DFT results

[rev-vdW-DF2] B1 Co3 (Pnma, #62): nearest-neighbour B-B distance = 3.044 Å, minimum B-Co distance = 2.013 Å, nearest-neighbour Co-Co distance = 2.420 Å
[rev-vdW-DF2] zinc-blende BP (F-43m): nearest-neighbour B-B distance = 3.211 Å, minimum B-P distance = 1.967 Å, nearest-neighbour P-P distance = 3.211 Å
[rev-vdW-DF2] beta-MoB₂: nearest-neighbour B-B distance = 1.739 Å, minimum B-Mo distance = 2.216 Å, nearest-neighbour Mo-Mo distance = 3.010 Å
[r²SCAN] (11-22)[1-100] symmetric tilt grain boundary in AlB2-type TiB2: minimum B–B separation = 1.74 Å, shortest B–Ti interatomic distance = 2.28 Å, minimum Ti–Ti separation = 2.66 Å